First-principles data

platinum adatom on vanadium (110)
functional: DFT (PBEsol)
nearest V neighbor distance in the transition-state geometry of the most favorable hop: 2.35 angstrom
hTS of the easiest hop (zero at the clean surface's outermost atom): 1.82 angstrom
Bader charge at the saddle point of the lowest-barrier hop: -0.94 e
abs(ms) of the adatom from Hirshfeld partitioning, saddle point of the lowest-barrier hop: 0.00 μ_B

hydroxylated α-Al2O3(0001), with 5.1 terminal OH and 5.1 bridging OH per nm², C atom (in C3H9Si; bonded to 3 H and Si; one of 3 alike) of reacted SiMe3Cl (split into C3H9Si (on O) and Cl (on Al)), coverage 0.73 per nm²
functional: r²SCAN on r²SCAN+rVV10 geometries
remark: other products may be lower
Bader effective charge of carbon in the ground state: -0.77 e
final-state partial charge on C from Bader analysis, including the charge of the core hole: -1.43 e
adsorbate Bader electron gain in the core-hole state (overstates charge transfer): 0.09
CLS_max − CLS_min for C 1s over like atoms (initial state): 0.24 eV